DFT results

1. A15 Zr₃Sn in #223, neutral zirconium vacancy, zirconium-rich, 32 atoms/cell: r2SCAN+rVV10 (remark: doubtful: it includes the strain energy of another functional's geometry) formation energy 1.6 eV
2. HfTa₃C₄ in #166, neutral hafnium vacancy, 32-site supercell, all Δμ = 0 relative to the elemental phases: optB88-vdW (remark: doubtful: it includes the strain energy of another functional's geometry) formation energy 5.9 eV
3. CsB₃C₅ in #38, neutral cesium interstitial, 36-site supercell, all Δμ = 0 relative to the elemental phases: DFT (LDA) (remark: doubtful: it includes the strain energy of another functional's geometry) formation energy -1.4 eV
4. GeSb₂Te₄ (GST-124) in #166, neutral germanium vacancy, 28-site supercell, all Δμ = 0 relative to the elemental phases: DFT (PBE) (remark: doubtful) formation energy 0.6 eV
5. Sc2InN3 in P-3m1, neutral Sc vacancy, under +3% of biaxial strain in the (0001) plane ({111} on the underlying cubic axes), 24-atom cell, from the pure elements: DFT (r2SCAN) formation energy 10.0 eV
6. In₂GaAlO₆ in #8, neutral oxygen vacancy (site 1 of 6), 30-site supercell, all Δμ = 0 relative to the elemental phases: PW91 (remark: doubtful: it includes the strain energy of another functional's geometry) formation energy 3.6 eV
7. Ta₂Se₅ in #55, neutral selenium vacancy (site 1 of 3), selenium-rich, 28 atoms/cell: DFT (PBEsol) formation energy 2.8 eV
8. SiGe in Cm, neutral Si vacancy (site 6 of 6), 36-atom cell, Ge-rich: DFT (PBE) formation energy 3.3 eV
9. BaSrAl₂As₂ in #6, neutral aluminum vacancy (site 1 of 2), 24-site supercell, all Δμ = 0 relative to the elemental phases: PET-MAD-S 1.6 (machine-learned potential) formation energy -0.2 eV
10. TaWS2Se2 in P3m1, neutral F interstitial, 24-atom cell, from the pure elements: DFT (r2SCAN) (remark: doubtful: it includes the strain energy of another functional's geometry) formation energy -1.0 eV
11. LaRu₂Si₂ in #139, neutral ruthenium vacancy, 25-site supercell, all Δμ = 0 relative to the elemental phases: PET-OMat-S (machine-learned potential) formation energy 2.5 eV
12. WRu₃O₈ in #10, neutral oxygen vacancy (site 2 of 4), 24-site supercell, all Δμ = 0 relative to the elemental phases: AM05 (remark: doubtful: it includes the strain energy of another functional's geometry) formation energy 3.9 eV
13. Si4N4SeO in Cm, neutral N vacancy (site 2 of 2), 30-atom cell, from the pure elements: DFT (PBEsol) (remark: doubtful) formation energy 4.9 eV
14. antifluorite K2O in Fm-3m, neutral O vacancy, 48-atom cell, K-rich: DFT (PBEsol) formation energy 1.3 eV
15. hexagonal gallium mononitride, neutral gallium vacancy, nitrogen-rich, 36 atoms/cell: PET-OMat-S+D3(BJ) (machine-learned potential) formation energy 6.4 eV
16. Mo₄SeTe₇ in #6, neutral tellurium vacancy (site 6 of 7), 24-site supercell, all Δμ = 0 relative to the elemental phases: PET-OMAD-S (machine-learned potential) (remark: doubtful: it includes the strain energy of another functional's geometry) formation energy 2.8 eV
17. Cu3Sn in P63/mmc, neutral Cu-on-Sn antisite, 24-atom cell, Cu-rich: r2SCAN+SOC (remark: doubtful: it includes the strain energy of another functional's geometry) formation energy 0.4 eV
18. Mo3B2 in P4/mbm, neutral B interstitial, 30-atom cell, B-rich: DFT (r2SCAN) formation energy 3.0 eV
19. WTiIr₂O₈ in #71, neutral iridium vacancy, 24-site supercell, all Δμ = 0 relative to the elemental phases: DFT (PBE) (remark: doubtful: it includes the strain energy of another functional's geometry) formation energy 0.3 eV
20. Mg₄ZnS₅ in #12, neutral sulfur vacancy (next to 5 Mg and 1 Zn), 30-site supercell, all Δμ = 0 relative to the elemental phases: PBE+D3(BJ) (remark: doubtful: it includes the strain energy of another functional's geometry) formation energy 4.0 eV
21. B₂Al₃P₄As in #160, neutral boron on the aluminum site (site 3 of 3), 40-site supercell, all Δμ = 0 relative to the elemental phases: AM05 (remark: doubtful: it includes the strain energy of another functional's geometry) formation energy 0.6 eV
22. Sn₂CGe in #160, neutral germanium vacancy, 28-site supercell, all Δμ = 0 relative to the elemental phases: DFT (r2SCAN) (remark: doubtful: it includes the strain energy of another functional's geometry) formation energy 0.0 eV
23. SnSiO₄ in #20, neutral silicon vacancy, 24-site supercell, all Δμ = 0 relative to the elemental phases: DFT (PBE) formation energy 14.1 eV
24. Sn₂Si₃Ge₅ in #8, neutral germanium vacancy (site 5 of 5), 30-site supercell, all Δμ = 0 relative to the elemental phases: MACE-MPA-0 (machine-learned potential) formation energy 1.0 eV